Calculations on the Mn_Ga–V_N complex in alpha-gallium nitride (q = +2, S = 3/2, approximate Cs symmetry) with DD-PBE0 on HSE06 geometries (remark: may be spin-contaminated) yield a net spin on all the Ga atoms of -0.38 electrons, a net spin on all the Mn atoms of 3.63 electrons and a net spin on all the N atoms of -0.25 electrons.

With r²SCAN on HSE06 geometries, we obtain for the Zn_Ga–H_i complex in cubic gallium phosphide (q = -1, S = 1/2, approximate Cs symmetry) (remark: this charge is never the stable one) a net spin on all the Ga atoms of 0.41 electrons, a net spin on all the H atoms of 0.20 electrons, a net spin on all the P atoms of 0.35 electrons and a net spin on all the Zn atoms of 0.03 electrons.

Calculations on a K_Ga center in β-gallium(III) oxide (charge state -1, total spin 1/2, Ga site with CN = 6 (avg. Ga–O 2.00 Å), point group ≈ C1) with PBEsol on HSE06 geometries (remark: this charge is never the stable one) yield a net spin on all the Ga atoms of -0.01 electrons, a net spin on all the K atoms of 0.03 electrons and a net spin on all the O atoms of 0.98 electrons.